DFT results

transition-state theory on PBEsol with r²SCAN+rVV10's prefactor run on a single Al adatom on Au(100) (remark: the same calculation in r2SCAN+rVV10 missed its lab check on barriers; the prefactor is assumed, and may be tenfold off; only a scale, as the barrier is under 3 kT) finished: exchange rate per path with a surface atom at 400 °C = 5.2e+11 s⁻¹
transition-state theory on r²SCAN+rVV10 run on isolated Pt(ads) on biaxially strained Cu(110) (ε = −3%, compressive) (remark: not checked against measurements; the adatom is metastable, as it's lower once it enters or rearranges the surface; the prefactor is assumed, and may be tenfold off; only a scale, as the barrier is under 3 kT) finished: exchange rate per path with a surface atom at 400 °C = 1.1e+11 s⁻¹
transition-state theory on RPBE with r²SCAN+rVV10's prefactor run on isolated Pt(ads) on biaxially strained Al(111) (ε = −3%, compressive) (remark: not checked against measurements; the prefactor is assumed, and may be tenfold off) finished: exchange rate per path with a surface atom at 25 °C = 73000 s⁻¹, exchange rate per path with a surface atom at 100 °C = 2.4e+06 s⁻¹, exchange rate per path with a surface atom at 250 °C = 1.2e+08 s⁻¹, exchange rate per path with a surface atom at 400 °C = 1.1e+09 s⁻¹
transition-state theory on r²SCAN+rVV10 with PBEsol's prefactor run on single Mn adatom on the Ir(110) surface (remark: this method missed its lab check on barriers; the slab's magnetism may be an artefact; the prefactor is assumed, and may be tenfold off) finished: exchange rate per path with a surface atom at 25 °C = 5.4e-07 s⁻¹, exchange rate per path with a surface atom at 100 °C = 0.0031 s⁻¹, exchange rate per path with a surface atom at 250 °C = 59 s⁻¹, exchange rate per path with a surface atom at 400 °C = 14000 s⁻¹
transition-state theory on RPBE with r²SCAN+rVV10's prefactor run on single Ni adatom on the Rh(100) surface (remark: the same calculation in r2SCAN+rVV10 missed its lab check on barriers; the prefactor is assumed, and may be tenfold off) finished: exchange rate per path with a surface atom at 25 °C = 3.9e-08 s⁻¹, exchange rate per path with a surface atom at 100 °C = 0.00040 s⁻¹, exchange rate per path with a surface atom at 250 °C = 15 s⁻¹, exchange rate per path with a surface atom at 400 °C = 5400 s⁻¹